DFT results

B2 AlPd; PBE; N(E) within ~0.2 eV of E_F 0.321 states/eV per atom; Voigt–Reuss–Hill shear modulus 51.32 GPa; Hill-averaged Young's modulus 138.7 GPa; elastic constant C11 190.9 GPa; elastic constant C12 138.0 GPa; elastic constant C44 79.82 GPa
Si2TiZr (Pmn21), -2.4% biaxial strain in the (001) plane; PBE; N(E) within ~0.2 eV of E_F 0.309 states/eV per atom; energy difference ΔE with respect to the unstrained lattice 20.57 meV atom⁻¹; mean in-plane stress (negative in compression) -8.275 GPa
Ti3HfCN3 (R3m), -1% biaxial strain in the (0001) plane; PBE; N(E) within ~0.2 eV of E_F 0.356 states/eV per atom; energy difference ΔE with respect to the unstrained lattice 3.661 meV atom⁻¹; mean in-plane stress (negative in compression) -5.576 GPa
LaMnSi2 (Cmcm), -3% biaxial strain in the (100) plane, other dimensions held; AM05; N(E) within ~0.2 eV of E_F 0.491 states/eV per atom; spin polarization near the Fermi level -19.98 %; maximum local spin moment 1.767 μ_B [lab value: unstrained LaMnSi2 (TbFeSi2 type, Cmcm): ordered moment = 2.07 μB (for Mn, neutron diffraction)]
CoHf2Pt3Si4 (C222); PBEsol; N(E) within ~0.2 eV of E_F 0.534 states/eV per atom; spin polarization near the Fermi level 11.81 %; maximum local spin moment 0.656 μ_B
D022 Pd3V; LAK; N(E) within ~0.2 eV of E_F 0.629 states/eV per atom; average band velocity magnitude at E_F 3.780 10⁵ m/s; spin polarization near the Fermi level 36.41 %; maximum local spin moment 1.050 μ_B
HfMoS4 (P-6m2), -0.5% biaxial strain in the (0001) plane; LDA+SOC (remark: doubtful); N(E) within ~0.2 eV of E_F 0.131 states/eV per atom
AlN2Zr (P-3m1); vdW-DF-C09; N(E) within ~0.2 eV of E_F 0.239 states/eV per atom; average band velocity magnitude at E_F 7.135 10⁵ m/s
hcp Ti; r²SCAN; N(E) within ~0.2 eV of E_F 0.907 states/eV per atom; average band velocity magnitude at E_F 2.945 10⁵ m/s
In2Sn5 (C2/m), -1% uniaxial strain along [100]; PBE; N(E) within ~0.2 eV of E_F 0.529 states/eV per atom
N3NbTa2 (Cm), -2.4% biaxial strain in the (001) plane; WC (remark: doubtful); N(E) within ~0.2 eV of E_F 0.055 states/eV per atom
CdSeSiTe2 (R3m); LDA (remark: doubtful: the k-mesh, or the interpolation on it, may be too coarse); N(E) within ~0.2 eV of E_F 0.385 states/eV per atom
TiTaS2Te2 (P-6m2), at 1 GPa; rev-vdW-DF2; N(E) within ~0.2 eV of E_F 0.838 states/eV per atom
HfS4Sn (P-4m2); r²SCAN+rVV10 (remark: doubtful); N(E) within ~0.2 eV of E_F 0.063 states/eV per atom
Fe2SeTe (P4mm), -3.6% biaxial strain in the (001) plane, other dimensions held; rev-vdW-DF2; N(E) within ~0.2 eV of E_F 0.681 states/eV per atom; average band velocity magnitude at E_F 3.005 10⁵ m/s; spin polarization near the Fermi level -0.44 %; maximum local spin moment 1.820 μ_B; energy difference ΔE with respect to the unstrained lattice 32.57 meV atom⁻¹; mean in-plane stress (negative in compression) -8.187 GPa
Fe2Ni3 (I4/mmm); PBE; N(E) within ~0.2 eV of E_F 1.010 states/eV per atom; spin polarization near the Fermi level -69.53 %; maximum local spin moment 2.820 μ_B